formula & symmetry & theory & energy separation between the two highest valence bands [eV] \\
\hline
RbMgAuTe$_{2}$ & Cmme & r²SCAN+rVV10 & 0.00 \\
BaZn$_{3}$(BO$_{3}$)$_{2}$F$_{2}$ & P-3 & r2SCAN meta-GGA & 0.00 \\
MgBeO$_{2}$ & Pna2$_{1}$ & r2SCAN meta-GGA & 0.14 \\
CsPmSiO$_{4}$ & P2$_{1}$/m & r2SCAN meta-GGA & 0.00 \\
β-Li$_{2}$Te$_{2}$O$_{5}$ & - & r2SCAN meta-GGA & 0.00 \\
CaBi2O6 & P-31m & r2SCAN meta-GGA & 0.10 \\
BaSi2-type BaGe$_{2}$ & - & r2SCAN meta-GGA & 0.01 \\
Tl$_{3}$BO$_{3}$ & P6$_{3}$/m & r2SCAN meta-GGA & 0.92 \\
ordered Cs$_{0.2}$Rb$_{0.8}$F & C2/m & r2SCAN meta-GGA & 0.00 \\
CsRbSe3 & Cmc21 & r²SCAN+rVV10 & 0.00 \\
K$_{2}$NaAlBi$_{2}$ & Ibam & r²SCAN+rVV10 & 0.00 \\
BaV$_{2}$O$_{5}$(SeO$_{3}$) & Pnma & r2SCAN meta-GGA & 0.00 \\
C$_{16}$H$_{14}$N$_{4}$O & P2$_{1}$ & r²SCAN+rVV10 & 0.00 \\
PrHo$_{3}$S$_{6}$ & P2$_{1}$/m & r2SCAN meta-GGA & 0.32 \\
KBa$_{4}$Sb$_{3}$O & I4/mcm & r²SCAN+rVV10 & 0.00 \\
Rb$_{3}$Pb$_{2}$PaO$_{6}$ & P-3m1 & r2SCAN meta-GGA & 0.21 \\
BSeF & P2$_{1}$/m & r²SCAN+rVV10 & 0.00 \\
CuCl & Pa-3 & r2SCAN meta-GGA & 0.00 \\
Cs$_{2}$Cd$_{2}$SeS$_{2}$ & C2/m & r²SCAN+rVV10 & 0.59 \\
RaAlH$_{5}$ & Pna2$_{1}$ & r2SCAN meta-GGA & 0.00 \\
K$_{3}$H$_{2}$I$_{3}$ & C2/m & r²SCAN+rVV10 & 0.00 \\
C$_{18}$H$_{17}$N$_{3}$S$_{2}$ & P2$_{1}$ & r²SCAN+rVV10 & 0.00 \\
Ba2PN3 & Cmcm & r2SCAN meta-GGA & 0.01 \\
Ag6Au2Se3S & C2 & r2SCAN meta-GGA & 0.01 \\